## orthorhombic Y2NCl3 (Pbcn), at 300 K
r2SCAN meta-GGA results
median mean free path of heat-carrying phonons: 4.0 nm
median phonon group velocity (heat-carrying modes): 2.3 km s⁻¹
median lifetime of heat-carrying phonons: 1.8 ps

## monoclinic GeTa2O6 (Cc)
r2SCAN meta-GGA results
index of refraction (polarization at polar angle 46° from z, azimuth 180° from x): 2.244
index of refraction for b-polarized light: 2.264
index of refraction (polarization at polar angle 44° from z, azimuth 0° from x): 2.374